| compound | space group | system | theory | remark | principal value of A(²⁵Mg) with the lowest magnitude [MHz] | intermediate-magnitude principal value of the ²⁵Mg hyperfine tensor [MHz] | ²⁵Mg principal hyperfine coupling constant of largest magnitude [MHz] |
|---|---|---|---|---|---|---|---|
| MgO | Fm-3m | N on O's site next to Na on Mg's site, charge +1, spin 1/2, about Cs symmetry, nucleus: Mg with 5 O at 1.93 to 2.15 Å and 1 N at 1.97 Å, 1.97 Å from the atom with the most spin | HSE06 | this charge is never the stable one; the isotropic part lacks core polarization | 1.81 | 2.68 | 2.75 |